According to r2SCAN, cobalt tin fluoride (CoSnF₇) (#63) has a largest site-resolved magnetic moment of 2.94 μB, a saturation magnetic polarisation Js of 0.00 T and an energy by which FM order is favored over the best competing order of -11 meV per magnetic atom.

According to r2SCAN, copper iron oxide (CuFe₃O₆) (#8) has a largest site-resolved magnetic moment of 3.71 μB, a saturation magnetic polarisation Js of 0.33 T and an energy by which FM order is favored over the best competing order of -192 meV per magnetic atom.

At the r²SCAN+U level, Ni2O3 (R-3) shows a largest site-resolved magnetic moment of 1.55 μB, a saturation magnetic polarisation Js of 0.51 T and an energy by which FM order is favored over the best competing order of 7.8 meV per magnetic atom.

According to r²SCAN+U, potassium lithium vanadium fluoride (K₂LiVF₆) (#225) (remark: the magnetic order is undecided) has a largest site-resolved magnetic moment of 1.54 μB, a saturation magnetic polarisation Js of 0.18 T and an energy by which FM order is favored over the best competing order of 0.0 meV per magnetic atom.